According to r2SCAN+D3(BJ)-ATM, the (10-10) surface of AlSnO3 (P-31m) (8.6 Å film) has an electron affinity of 4.69 eV.
According to DFT-LDA, InSnI3 (R-3) has a mean electron mass of 0.53 electron masses.
According to MVS, a (010)-oriented surface of NaSnF2Br (P21/m) (6.1 Å film) has an ionization potential of 5.77 eV.
At the GGA-PBEsol level, NbW2CrN2 (P4mm) shows a volume of 11.7 Å³ per atom.
At the TASK level, the (010) surface of La2YScO6 (P21/c) (11.8 Å film) (remark: doubtful: the result may have an error that comes from the set-up or the analysis) shows a calculated smallest direct gap of 5.149 eV.
According to r²SCAN, the (10-10) surface of Bi (P63/mmc) (9.3 Å film) has a work function of 4.08 eV. In experiments on Bi (R-3m), the work function is 4.22 eV (relatively uncertain value, photoemission).
According to r²SCAN, the W_Zn defect (site 1 of 2) in 4H-zinc monosulfide (P63mc) (1 in 16) has a substitution energy of 4.75 eV.
According to r²SCAN, the neutral Vac_Fe defect in Ra2FeTaO6 (Fm-3m) (40-atom cell, from the pure elements) (remark: not the ground state) has a defect formation energy of 8.07 eV.
According to PET-OMAD-S+D3(BJ) (machine-learned potential), the neutral Sr_i defect in SrSe2 (C2/c) (24-atom cell, Se-rich) has a defect formation energy of 2.87 eV.
At the PBEsol+DMFT level, CrAl3 (P63/mmc) shows a largest lasting moment of a d shell in the paramagnet of 2.005 μB and a largest instantaneous moment of a d shell of 2.710 μB.
According to MVS, Co2AgSb4 (C2/m) has a density of states within about 0.4 eV of the Fermi level of 0.442 states/eV per atom.
At the HSE level, Ba4Mg4PbGe3 (I4mm) shows a volume of 30.3 Å³ per atom.
At the GGA-PBEsol level, W substituting for Sc in ScS (P63/mmc) (1 in 16) shows a substitution energy of 4.87 eV.
According to r²SCAN, ordered Zr0.25Ti0.75PtSi (Pm) has a lattice constant a of 6.433 Å, a lattice constant b of 3.822 Å and a lattice constant c of 7.402 Å.
According to r²SCAN, a neutral Zn vacancy (site 1 of 2) in HgZnSe2 (P1) (32-atom cell) has a mean outward shift of the defect site's first shell of neighbours of -0.119 Å and a largest shift of a host atom of 0.229 Å.
According to DD-r2SCANH+SOC, mullite-type Bi2Al4O9 has a calculated widest gap near the Fermi level of 5.085 eV and a calculated gap between filled and empty levels of 5.085 eV.
According to DFT-LDA, the (010) surface of TlInF3 (C2/m) (6.5 Å film) has a calculated smallest direct gap of 1.520 eV.
According to PET-OMat-S (machine-learned potential), ordered Fe3Al0.75Ga0.25 (Imm2) has a volume of 12.1 Å³ per atom.
According to GGA-PBEsol, Mn2Rh3Ge (P-3m1) has an elastic constant C13 of 134.3 GPa, an elastic constant C33 of 379.6 GPa, an elastic constant C44 of 84.39 GPa, a largest spin moment on one atom of 3.654 μB, a Poisson's ratio (Hill average) of 0.308 and a longitudinal speed of sound in a polycrystal of 5.846 km/s.
According to HSE12s, Ti6O2N (P42/mnm) has a volume of 11.9 Å³ per atom.
At the HSE level, the neutral Vac_P defect (site 5 of 8) in ordered Ga0.625Al0.375P (Cm) (32-atom cell) shows a calculated widest gap near the Fermi level of 0.708 eV and a calculated gap between filled and empty levels of 0.000 eV.
At the PET-OMAD-S (machine-learned potential) level, the Sb_Al defect (site 1 of 3) in ZrGa2-type TiAl2 (1 in 24) shows a substitution energy of 0.67 eV.
At the r2SCAN+SOC level, the Hf_Ti defect in TiTaSn4 (I4/mcm) (1 in 4) (remark: doubtful: it includes the strain energy of another functional's geometry) shows a substitution energy of 0.05 eV.
At the MACE-MPA-0 (machine-learned potential) level, FeCoGa (I4mm) shows a volume of 12.2 Å³ per atom.
According to r2SCAN+SOC, V6PtGa (Pm-3) has a density of states within about 0.4 eV of the Fermi level of 1.105 states/eV per atom.
At the GGA-PBEsol level, a (010)-oriented surface of La2C2O (C2/c) (8.6 Å film) shows a density of states within about 0.2 eV of the Fermi level of 0.277 states/eV per atom.
According to r²SCAN, barium silicide (C2/m) has a density of states within about 0.2 eV of the Fermi level of 0.336 states/eV per atom.
At the PBEsol+DMFT level, a (110)-oriented surface of IrCoCuAl (F-43m) (6.2 Å film) shows a largest lasting moment of a d shell in the paramagnet of 1.528 μB, a largest instantaneous moment of a d shell of 1.792 μB and a mass enhancement of the quasiparticles of 4.052.
At the r2SCAN+D3(BJ) level, a 2D form of Pt3PdSe8 (R-3m) (1 layer) shows a mean distance to the nearest neighbour of 2.505 Å, a height between the outermost atoms of 2.657 Å and a lattice constant a of 7.365 Å.
According to optB86b-vdW, a 2D form of AsP (P21/m) (3 layers) has an ionization potential of 5.15 eV.
At the r2SCAN0 level, the Ir_Ge defect in Zr3GeO8 (I-42m) (1 in 4) shows a calculated widest gap near the Fermi level of 3.627 eV, a calculated gap between filled and empty levels of 3.627 eV, a net spin moment of the cell of 1 μB and a largest spin moment on one atom of 0.727 μB.
According to HSE, Cs2NiCl5 (I4mm) has an energy of formation of -1.50 eV per atom.